m-HfO₂, Zr substitutional on Hf, net spin 0 μB at charge 0 and 1 μB at charge -1 by r2SCAN meta-GGA (remark: one charge would lose its carrier to a band) => generalized coordinate change ΔQ, charge states 0/-1 1.26 amu^½ Å, maximum ionic displacement between the 0 and -1 charge states 0.13 Å